DFT results

crystal	symmetry	system	theory	remark	result	expt.
ScCrBC	P63mc	-	r2SCAN meta-GGA	-	modulus of rigidity (G) 135 GPa; E-modulus 328 GPa	-
MgZnAsI	No. 164	temperature: 900, bands: hse06, carriers: holes, doping: 19	strained cells' levels (r2SCAN, without spin-orbit coupling)	-	hole deformation potential 1.9 eV	-
Sc4C3	No. 220	(100) slab	r2SCAN meta-GGA	may be polar	surface energy per unit area 2.1 J/m²	-
Cs2Au3	Immm	-	r2SCAN+rVV10	-	minimum plasma energy ħω_p over all directions 1.35 eV; highest Drude plasma frequency along any direction 4.61 eV; plasma frequency along the a axis 4.30 eV; plasma frequency along the b axis 4.61 eV; c-axis plasma frequency 1.35 eV; root-mean-square band velocity at E_F 8.73 10⁵ m/s	-
hexagonal Pd2Ge	-	-	r2SCAN, from the optical spectrum	-	ħω_p (Drude) 4.89 eV	-
HfAlB4	No. 191	-	r2SCAN meta-GGA	-	crystallographic density D_x 7.48 g/cc; decomposition energy (negative if stable) 91 meV atom⁻¹; cohesive energy 6.26 eV per atom; density of states at the Fermi energy 0.21 per eV per atom	-
KCuS2	No. 63	element: Cu	r2SCAN, harmonic	-	lowest optical phonon frequency ω_opt(Γ) in r2SCAN (< 0 if imaginary) 22 cm⁻¹; r2SCAN maximum zone-center phonon frequency without the nonanalytic correction 403 cm⁻¹; lowest cell-doubling phonon frequency (r2SCAN, negative if imaginary) 19 cm⁻¹; max. imag. phonon freq. (r2SCAN, listed as negative, 0 if none) 0 cm⁻¹; maximum phonon wavenumber at the r2SCAN level 411 cm⁻¹; average phonon frequency ⟨ω⟩ calculated with r2SCAN 187 cm⁻¹	-
Sr3La2Al2O7(O2)2	No. 15	-	r2SCAN meta-GGA	-	magnetization M 0.0 μ_B/atom	-
KDy2CuO4	P-3m1	-	r2SCAN+U	-	highest Γ-point phonon frequency without LO–TO splitting 693 cm⁻¹; fraction of the total IR intensity in the strongest line 68 %; IR intensity of the strongest mode 3103 km/mol per formula unit; total IR intensity per unit volume 36.41 km/mol per Å³; position of the strongest IR band 269 cm⁻¹	-
ordered Cd0.1875Zn0.8125O	No. 25	temperature: 300	Boltzmann equation in r2SCAN	-	r2SCAN BTE lattice thermal conductivity at room temperature, averaged over x, y and z 8.73 W m⁻¹ K⁻¹; smallest principal value of the lattice thermal conductivity tensor at room temperature from the Boltzmann transport equation with r²SCAN 4.49 W m⁻¹ K⁻¹; r2SCAN Boltzmann-transport lattice thermal conductivity anisotropy (highest/lowest direction) at room temperature 2.83; mean phonon Γ/ω at room temperature (r2SCAN BTE) 1.12 %; off-diagonal fraction κ_OD/κ_L at room temperature (BTE, r2SCAN) 6.39 %	-
Li3C20Cl	No. 65	-	r2SCAN meta-GGA	-	formation energy -0.2 eV per atom	-
Ni2Te	No. 62	-	r2SCAN meta-GGA	-	crystallographic density D_x 8.98 g/cc; cohesive energy 3.91 eV per atom; density of states at the Fermi energy 0.563 per eV per atom	-
Mg2CdSeS2	Cmc21	-	r2SCAN+rVV10	-	formation energy -1.3 eV per atom	-
Zr6Ti2Re	C2/m	(11-3) surface	r2SCAN meta-GGA	-	work function Φ 4.2 eV	-
Y4Zr3O12	P-1	temperature: 300, mass of: Y, mass: 45.0	Boltzmann equation in r2SCAN, with Y's mass set to 45	-	r2SCAN Boltzmann-transport lattice thermal conductivity κ_lat at room temperature, averaged over x, y and z, with the mass of one element artificially changed 6.32 W m⁻¹ K⁻¹; phonon thermal conductivity κ_ph in the highest-κ direction at room temperature, from the Boltzmann equation with r2SCAN and a modified mass for one element 7.54 W m⁻¹ K⁻¹; minimum over directions of the lattice thermal conductivity κ_l at room temperature from r2SCAN Boltzmann transport with mass substitution on one element 5.37 W m⁻¹ K⁻¹; κ_L,max/κ_L,min at room temperature (r²SCAN, BTE, mass of one element modified) 1.40; orientationally averaged lattice thermal conductivity κ_l at room temperature with monoisotopic elements and mass substitution on one species (Peierls–Boltzmann equation, r2SCAN) 6.35 W m⁻¹ K⁻¹; mean relative phonon linewidth at room temperature (BTE, r2SCAN, one element's mass changed) 1.85 %	-
Cu4Zn2SnSiTe8	No. 81	temperature: 300	Boltzmann equation in PET-MAD, on a structure that the potential relaxed and DFT didn't	-	average lattice thermal conductivity at room temperature from the Boltzmann transport equation with a machine-learned potential 7.60 W m⁻¹ K⁻¹; lattice thermal conductivity along the most conductive direction at room temperature from the Boltzmann transport equation with a machine-learned potential 7.77 W m⁻¹ K⁻¹; lattice contribution to the thermal conductivity at room temperature, minimized over direction (Boltzmann equation, ML interatomic potential) 7.26 W m⁻¹ K⁻¹; anisotropy factor κ_lat(max)/κ_lat(min) at room temperature from the BTE with MLIP force constants 1.07; MLIP-BTE average κ_lat at room temperature with no isotope scattering 7.77 W m⁻¹ K⁻¹; MLIP-BTE average phonon linewidth normalized by frequency at room temperature 1.19 %	-
Sc3SiSe2	No. 71	(150) slab	r2SCAN meta-GGA	-	surface energy per unit area 0.8 J/m²	-
Sc4ON3	No. 221	-	r2SCAN meta-GGA	-	formation energy -2.5 eV per atom	-
Cs2Rh2AlAs2Te2	No. 115	-	r2SCAN meta-GGA	-	magnetization M 0.0 μ_B/atom	-
LaFe6Pd2TlSb24	No. 203	-	DFT (PBEsol)	-	modulus of rigidity (G) 61 GPa; E-modulus 152 GPa	-
ZnScGaS4	No. 82	(001) slab	r2SCAN meta-GGA	-	surface energy per unit area 0.5 J/m²	-
Y3Te4	R-3m	spin-orbit: if heavy	Ziman's formula (on r2SCAN's electron-phonon coupling, with PBEsol's spin-orbit correction)	-	temperature coefficient of the phonon-limited resistivity at room temperature (r2SCAN, with any spin-orbit correction) 0.343 % per K	-
HgGa2GeAs4	No. 121	-	HSE06 hybrid DFT	-	magnetization M 0.0 μ_B/atom	-
AlHf4N3	No. 194	-	r2SCAN meta-GGA	-	modulus of rigidity (G) 135 GPa; E-modulus 333 GPa	-
CaFeB4	No. 55	-	r2SCAN meta-GGA	-	formation energy -0.4 eV per atom	-
CsKSn2Sb2	No. 156	-	r2SCAN+rVV10	-	crystallographic density D_x 4.72 g/cc; decomposition energy (negative if stable) 0 meV atom⁻¹; cohesive energy 2.81 eV per atom	-
GaAlSi2As2	Pmn21	(010) surface	r2SCAN+rVV10	-	surface energy per unit area 0.8 J/m²	-
CoNi2Cu	R-3m	-	r2SCAN meta-GGA	-	modulus of rigidity (G) 89 GPa; E-modulus 233 GPa	-
scandium tellurate	No. 136	(100) slab	r2SCAN meta-GGA	-	surface energy per unit area 1.3 J/m²	-
Li5AgTa2Te8	I-4m2	-	HSE06 hybrid DFT	-	calculated electronic band gap 2.2 eV	-
TlCuO	I-4m2	temperature: 300	Boltzmann equation in PET-MAD, on a structure that the potential relaxed and DFT didn't	-	MLIP-BTE average phonon linewidth normalized by frequency at room temperature 11.63 %	-
alpha-germanium monotelluride	No. 160	-	r2SCAN+rVV10	-	calculated electronic band gap 0.5 eV	optical gap = 0.5 eV